r2SCAN ΔSCF predicts that a W atom (bonded to 1 Cl at 2.58 Å and 10 W at 2.59 to 3.21 Å; bonded to the added Cl; in the electrode's outer plane) at Cl on O's site (2.1 Å into the monoclinic HfO2(010) from the electrode's outer plane) in a stack of monoclinic HfO2(010) sandwiched between W(110) electrodes with 5.6 additional O atoms/nm² (remark: atoms' shifts narrowly missed their lab check; one small model of the interface; includes a wider rearrangement of the stack; atoms move off their sites) has a core-level W 4f binding-energy shift (relative to the same atom without the defect) of -0.47 eV.